r²SCAN+D3(BJ) gives C5H11NO2 [P21/c, No. 14] a distance from nitrogen to the closest atom in its first coordination shell of 1.011 angstrom and a maximum distance from N to its first-shell neighbors of 1.017 angstrom.

HSE predicts that Rb2LaReN4 [I-4, No. 82] (P = 1 GPa) (remark: doubtful: two programs disagree under PBEsol) has a distance from nitrogen to the closest atom in its first coordination shell of 1.815 angstrom and a maximum distance from N to its first-shell neighbors of 1.815 angstrom.

r²SCAN predicts that GaAl6NAs6 [Cm, No. 8] has a distance from nitrogen to the closest atom in its first coordination shell of 1.922 angstrom and a maximum distance from N to its first-shell neighbors of 2.172 angstrom.

r²SCAN+D3(BJ) gives C6H8N2O2 [P21/c, No. 14] (P = 8 GPa) (remark: doubtful) a distance from nitrogen to the closest atom in its first coordination shell of 1.283 angstrom.

r²SCAN gives HfTiMo2N2 [Pm] a distance from nitrogen to the closest atom in its first coordination shell of 2.091 angstrom and a maximum distance from N to its first-shell neighbors of 2.214 angstrom.

HSE06+D3 gives C2H9N4O4P [Cc, No. 9] a distance from nitrogen to the closest atom in its first coordination shell of 1.012 angstrom and a maximum distance from N to its first-shell neighbors of 1.034 angstrom.

r²SCAN+D3(BJ) gives nitrogen [P21, No. 4] a distance from nitrogen to the closest atom in its first coordination shell of 1.107 angstrom and a maximum distance from N to its first-shell neighbors of 1.107 angstrom.

r²SCAN predicts that SrN [C2/m] has a distance from nitrogen to the closest atom in its first coordination shell of 1.219 angstrom and a maximum distance from N to its first-shell neighbors of 2.637 angstrom.

r²SCAN+D3(BJ) predicts that C8H6BrN3O2 [P-1] (at 1 GPa) (remark: doubtful: two programs disagree under rVV10) has a distance from nitrogen to the closest atom in its first coordination shell of 1.044 angstrom.